Q: What does band alignment in G0W0 (on r2SCAN's bands) give for the (010) surface of Sc(SeO3)Cl (Pnma)?
A: The IP (G0W0, most stable surface) is 9.27 eV and the E_vac − E_CBM (G0W0, most stable face) is 2.65 eV.

Task: estimate the DFT (r2SCAN) result for a (101) slab of CeIrGe (Pnma) (remark: on (101)).
Answer: r2SCAN H2O(g) dissociative chemisorption barrier 0.00 eV

Q: What does DFT (r2SCAN) give for the (100) surface of Bi2O3 (P-421c)?
A: The surface energy per unit area is 0.4 J/m².

Q: What does DFT (r2SCAN) give for MnIn8V7O32 (Fmm2) (remark: the magnetic order is undecided)?
A: The largest site-resolved magnetic moment is 1.40 μ_B, the net magnetization is 0.04 T and the FM stabilisation energy against the most favourable competing order is 0.0 meV per magnetic atom.

Q: What does r2SCAN+rVV10 give for a (111) slab of Ca2Au2Bi (P4/mbm)?
A: The surface energy per unit area is 0.8 J/m².

Q: What does hybrid DFT (HSE06) give for AuVP2Se6 (P1)?
A: The theoretical smallest direct gap is 1.62 eV.

Task: estimate the r2SCAN+rVV10 result for LaRhBi2 (P4/nmm).
Answer: ΔHf -0.7 eV/atom

Task: estimate the the study of adsorption in HSE06+D4 (starting from r2SCAN's structures) result for a (111) slab of ZrZnGe2 (P4/mmm).
Answer: HSE06-D4 Ead of H 0.162 eV

Task: estimate the r2SCAN+rVV10 result for Cd3Nb(H2PO3)8·4H2O (P1) (remark: the magnetic order is undecided).
Answer: net magnetization 0.0 Bohr magnetons per atom

Q: What does DFT (r2SCAN) give for Ca2NdNbO6 (Pc)?
A: The theoretical density is 5.12 g cm⁻³ and the signed distance to the hull of all other phases (positive above) is -4 meV atom⁻¹.

Task: estimate the hybrid DFT (HSE06) result for Sr3Y(BO3)3 (R-3).
Answer: theoretical bandgap energy 6.4 eV

Task: estimate the DFT (r2SCAN) result for a (100) slab of CaYAlO4 (I4mm).
Answer: surface energy per unit area 1.4 J/m²

Task: estimate the DFT (r2SCAN) result for a (110) slab of Cu2ZnGeTe3S (P1) (remark: may be polar).
Answer: surface energy per unit area 0.4 J/m²

Q: What does r2SCAN+rVV10 give for KSrBi2 (P4/mmm)?
A: The lowest energy change on exchanging the positions of two dissimilar atoms is 0.77 eV.

Q: What does DFT (r2SCAN) give for Ta4SiC2 (Cmcm)?
A: The net magnetization is 0.0 Bohr magnetons per atom.

Q: What does r2SCAN with independent particles and HSE06's gap give for MgNb2O6 (Pbcn) (gap: HSE06, wavelength: 589, thickness: 500)?
A: The difference in optical absorption threshold between polarizations is 0.03 eV, the optical absorption coefficient α at 589 nm is 0.00 per μm, the theoretical maximum solar cell efficiency for a film 500 nm thick is 0.0 %, the independent-particle electronic dielectric constant is 4.53 and the Abbe's number is 30.6.